DFT results

r2SCAN predicts that a fluorine substitutional on oxygen adjacent to a silicon substitutional on germanium in α-quartz germanium(IV) oxide (charge +1, C1 symmetry, local vibrational mode: the 9th highest of 9, in a phonon gap) (remark: its lab check passed, but had no case like this; may lie within the host's longitudinal optical band) has a harmonic vibrational frequency of 339 cm⁻¹ and an ω_harm (defect ²⁸Si → ³⁰Si) of 338 cm⁻¹.
r2SCAN predicts that Ir dissolved in cubic TiRu (Pm-3m, no. 221) (rich limits set by the pure elements or spontaneous vacancies, ignoring other compounds) (remark: this method missed its lab check; this route is in doubt) has an equilibrium E_a for Ru-vacancy-assisted diffusion from the ground-state site, Ru-rich of 7.64 eV, an equilibrium E_a for Ti-vacancy-assisted diffusion from the ground-state site, Ru-rich of 5.95 eV, an equilibrium E_a for Ru-vacancy-assisted diffusion from the ground-state site, Ti-rich of 5.95 eV and an equilibrium E_a for Ti-vacancy-assisted diffusion from the ground-state site, Ti-rich of 11.04 eV.
transition-state theory with Eckart tunneling on PBE0-D3(BJ)//ωB97X-D3(BJ) predicts that the gas-phase ligand exchange Rh(Me-amd)(CO)2 + Al(CH3)3 → Rh(CH3)(CO)2 + Al(Me-amd)(CH3)2 (Me-amd: N,N'-dimethylacetamidinate) (remark: not checked against measurements; one step's saddle wasn't found in DFT; overstated, as the saddle lies below the reactants; the pair may be trapped as a complex) has a log10(k_∞/cm³ molecule⁻¹ s⁻¹) at 100 °C of -10.1, a log10(k_∞/cm³ molecule⁻¹ s⁻¹) at 200 °C of -11.2, a log10(k_∞/cm³ molecule⁻¹ s⁻¹) at 300 °C of -11.9 and a log10(k_∞/cm³ molecule⁻¹ s⁻¹) at 400 °C of -12.4.
PBEsol predicts that the Ni-decorated bcc Mo Σ3(110) twist GB (one solute atom per 0.84 nm²) (remark: only its sign in r2SCAN was checked against measurements) has a ΔW_sep per solute atom (Rice-Wang), solute at the most stable site of either fracture surface, negative for embrittlement of -0.37 eV.